First-principles data

* SrAgCuSi (11-20) [R3m, #160], 4.2 Å thick: DFT (LDA) mean distance to the nearest neighbour 2.542 Å, distance between the film's outermost nuclei 2.502 Å, shortest distance between two atoms 2.301 Å